Computed values

Cl2 on clean GaAs(110) (coverage 0.74 per nm², reacted: split into Cl (on As) and Cl (on Ga), 1 Cl-Cl bond opened) was studied in RPBE-D3//r2SCAN+rVV10 (remark: the same calculation in r2SCAN+rVV10 missed its lab check; other products may be lower), where its energy of reactive adsorption from the gas phase, negative for exothermic adsorption equals -3.15 eV.
atomic N adsorbed on α-cristobalite SiO2(101) with 4.9 Si-H per nm² (coverage 0.61 per nm², reacted: NH (with H from the surface, on Si)) was studied in ωB97M-V//r2SCAN+rVV10 (remark: not checked against measurements; other products may be lower), where its energy of reactive adsorption from the gas phase, negative for exothermic adsorption equals -3.64 eV.